First-principles data

According to r²SCAN on r²SCAN+rVV10 geometries, the adsorbed product of the step O-H* + (O)2Hf(NEtMe)2* → (O)3Hf(NEtMe)* + HNEtMe (earlier: Hf(NEtMe)4 binds at O-H and loses NEtMe as HNEtMe, then the grafted group loses NEtMe as HNEtMe to another O-H) on a-SiO2 functionalized with OH at 4.1 groups/nm² (surface coverage 0.69 nm⁻²) (remark: one small patch, and a learned potential made the glass; the surface is metastable, as it has a lower form; the product may have lower forms) has a change in the vacuum energy level from the adsorbate-free to the adsorbate-covered surface of -0.48 eV.